{"formula": "gaseous ZrCl3", "case": "10 Pa in 100 Pa of N2", "xc": "unimolecular rate theory on ωB97M-V//PBE0-D3(BJ)", "remark": "this method missed its lab check on main-group rates; a ground state's spin is unsure", "log10 of the upper limit to the total single-step unimolecular decomposition rate in s⁻¹ at 100 °C": -56.7, "log10 of the upper limit to the total single-step unimolecular decomposition rate in s⁻¹ at 200 °C": -41.9, "log10 of the upper limit to the total single-step unimolecular decomposition rate in s⁻¹ at 300 °C": -32.4, "log10 of the upper limit to the total single-step unimolecular decomposition rate in s⁻¹ at 400 °C": -25.7}
{"formula": "gaseous CH2CHCHCCH2", "case": "10 Pa in 100 Pa of N2", "xc": "unimolecular rate theory on ωB97M-V//PBE0-D3(BJ)", "remark": "this method missed its lab check on main-group rates; faster routes may be missing", "log10 of the upper limit to the total single-step unimolecular decomposition rate in s⁻¹ at 100 °C": -32.5, "log10 of the upper limit to the total single-step unimolecular decomposition rate in s⁻¹ at 200 °C": -22.0, "log10 of the upper limit to the total single-step unimolecular decomposition rate in s⁻¹ at 300 °C": -15.1, "log10 of the upper limit to the total single-step unimolecular decomposition rate in s⁻¹ at 400 °C": -10.3, "T(k_tot,upper = 0.01 s⁻¹) for one-step unimolecular decomposition [°C]": 685}
{"formula": "gaseous MoHCp(CO)3", "case": "10 Pa in 100 Pa of N2", "xc": "unimolecular rate theory on CCSD(T)//PBE0-D3(BJ)", "remark": "the same calculation in ωB97M-V missed its lab check on main-group rates; a ground state's spin is unsure", "log10 of the upper limit to the total single-step unimolecular decomposition rate in s⁻¹ at 100 °C": -11.4, "log10 of the upper limit to the total single-step unimolecular decomposition rate in s⁻¹ at 200 °C": -5.2, "log10 of the upper limit to the total single-step unimolecular decomposition rate in s⁻¹ at 300 °C": -1.2, "log10 of the upper limit to the total single-step unimolecular decomposition rate in s⁻¹ at 400 °C": 1.6, "T(k_tot,upper = 0.01 s⁻¹) for one-step unimolecular decomposition [°C]": 275}
{"formula": "gaseous RuCl2(CO)3", "case": "10 Pa in 100 Pa of N2", "xc": "unimolecular rate theory on ωB97M(2)//PBE0-D3(BJ)", "remark": "the same calculation in ωB97M-V missed its lab check on main-group rates; faster routes may be missing", "log10 of the upper limit to the total single-step unimolecular decomposition rate in s⁻¹ at 100 °C": 6.9, "log10 of the upper limit to the total single-step unimolecular decomposition rate in s⁻¹ at 200 °C": 6.9, "log10 of the upper limit to the total single-step unimolecular decomposition rate in s⁻¹ at 300 °C": 6.8, "log10 of the upper limit to the total single-step unimolecular decomposition rate in s⁻¹ at 400 °C": 6.8}
{"formula": "gaseous SiCl3I", "case": "10 Pa in 100 Pa of N2", "xc": "unimolecular rate theory on ωB97M(2)//PBE0-D3(BJ)", "remark": "the same calculation in ωB97M-V missed its lab check on main-group rates", "log10 of the upper limit to the total single-step unimolecular decomposition rate in s⁻¹ at 100 °C": -26.2, "log10 of the upper limit to the total single-step unimolecular decomposition rate in s⁻¹ at 200 °C": -17.6, "log10 of the upper limit to the total single-step unimolecular decomposition rate in s⁻¹ at 300 °C": -12.1, "log10 of the upper limit to the total single-step unimolecular decomposition rate in s⁻¹ at 400 °C": -8.4, "T(k_tot,upper = 0.01 s⁻¹) for one-step unimolecular decomposition [°C]": 710}
{"formula": "gaseous ZnCl2", "case": "10 Pa in 100 Pa of N2", "xc": "unimolecular rate theory on PBE0-D3(BJ)", "remark": "the same calculation in ωB97M-V missed its lab check on main-group rates", "log10 of the upper limit to the total single-step unimolecular decomposition rate in s⁻¹ at 100 °C": -47.0, "log10 of the upper limit to the total single-step unimolecular decomposition rate in s⁻¹ at 200 °C": -34.8, "log10 of the upper limit to the total single-step unimolecular decomposition rate in s⁻¹ at 300 °C": -26.9, "log10 of the upper limit to the total single-step unimolecular decomposition rate in s⁻¹ at 400 °C": -21.4}
{"formula": "gaseous O2", "case": "10 Pa in 100 Pa of N2", "xc": "unimolecular rate theory on PBE0-D3(BJ)", "remark": "the same calculation in ωB97M-V missed its lab check on main-group rates", "log10 of the upper limit to the total single-step unimolecular decomposition rate in s⁻¹ at 100 °C": -64.1, "log10 of the upper limit to the total single-step unimolecular decomposition rate in s⁻¹ at 200 °C": -49.1, "log10 of the upper limit to the total single-step unimolecular decomposition rate in s⁻¹ at 300 °C": -39.3, "log10 of the upper limit to the total single-step unimolecular decomposition rate in s⁻¹ at 400 °C": -32.5}
{"formula": "gaseous TiCl3", "case": "10 Pa in 100 Pa of N2", "xc": "unimolecular rate theory on ωB97M(2)//PBE0-D3(BJ)", "remark": "the same calculation in ωB97M-V missed its lab check on main-group rates", "log10 of the upper limit to the total single-step unimolecular decomposition rate in s⁻¹ at 100 °C": -45.8, "log10 of the upper limit to the total single-step unimolecular decomposition rate in s⁻¹ at 200 °C": -33.4, "log10 of the upper limit to the total single-step unimolecular decomposition rate in s⁻¹ at 300 °C": -25.4, "log10 of the upper limit to the total single-step unimolecular decomposition rate in s⁻¹ at 400 °C": -19.9}